DFT results

Q: What does DFT-r2SCAN give for ordered LaAs0.5Sb0.5 (11-20) (space group P6_3/mmc, no. 194) (film 6.6 angstroms in thickness)?
A: The surface energy per unit area is 1.01 J/m².